{"formula": "Bi3Mg2Nb3O14", "sg": "R-3m, rhombohedral", "xc": "r2SCAN shifted to the HSE06 gap", "refractive index at long wavelengths": 2.40, "electronic permittivity": 5.77, "refractive index at 589 nm": 2.52, "birefringence at long wavelengths": 0.139, "birefringence at 589 nm": 0.179, "Abbe number": 15}
{"formula": "La2SnZn3", "sg": "Fmmm, orthorhombic", "xc": "r2SCAN", "magnetisation [T]": 0.064, "spin polarisation at Fermi level [%]": 25}
{"formula": "barium fluoride phosphate", "sg": "P63/m, hexagonal", "xc": "r2SCAN", "mean Bader charge (Ba) [e]": 1.67, "mean Bader charge (P) [e]": 3.85, "mean Bader charge (O) [e]": -1.59, "mean Bader charge (F) [e]": -0.85}
{"formula": "Sn2Te3Tl", "sg": "Immm, orthorhombic", "xc": "r2SCAN+rVV10", "computed band gap [eV]": 0.00}
{"formula": "monoclinic alite (tricalcium silicate)", "sg": "Cm, monoclinic", "xc": "HSE06", "computed band gap [eV]": 5.47}
{"formula": "Sr2NiAuP2", "sg": "P-6m2", "xc": "r2SCAN", "unscreened plasma energy of free electrons [eV]": 3.53, "least unscreened plasma energy over polarisations [eV]": 0.33, "lowest plasmon [eV]": 13.52, "sunlight absorbed by an opaque piece [%]": 58, "daylight through a 10 nm film [%]": 44, "width of hyperbolic range [eV]": 0.23}
{"formula": "PdSr3", "sg": "Cmcm, orthorhombic", "xc": "r2SCAN+rVV10", "absorption of a small sphere in water (400 to 700 nm) [μm²/μm³]": 47, "absorption of a small sphere in water (700 to 1350 nm) [μm²/μm³]": 7.3}
{"formula": "ILiO6Pt", "sg": "P-31c, trigonal", "xc": "r2SCAN", "field gradient Vzz (Li) [×10²¹ V/m²]": -0.024, "field gradient's asymmetry (Li)": 0.00, "quadrupole coupling size (Li) [MHz]": 0.023, "highest NQR line (Li) [MHz]": 0.012, "field gradient Vzz (I) [×10²¹ V/m²]": 8.31, "field gradient's asymmetry (I)": 0.00}
{"formula": "Y2RhGe3", "sg": "Pmm2", "xc": "r2SCAN", "interband ε2 (3 eV)": 12, "interband ε2 (5 eV)": 8.7}
{"formula": "Cl2ORu", "sg": "Immm, orthorhombic", "xc": "r2SCAN+rVV10", "magnetic moment [μB/atom]": 0.00}
{"formula": "dizirconium silicide", "sg": "I4/mcm, tetragonal", "xc": "r2SCAN", "electrons per atom (filled shells, Zr 4d)": 3.1, "band centre from the Fermi level (filled shells, Zr 4d) [eV]": -1.44, "electrons per atom (filled shells, Si 3p)": 3.0, "band centre from the Fermi level (filled shells, Si 3p) [eV]": -2.85}
{"formula": "AuCHf2", "sg": "P63/mmc, hexagonal", "xc": "r2SCAN", "nearest neighbours (Hf–C) [Å]": 2.29, "nearest neighbours (Hf–Au) [Å]": 2.93}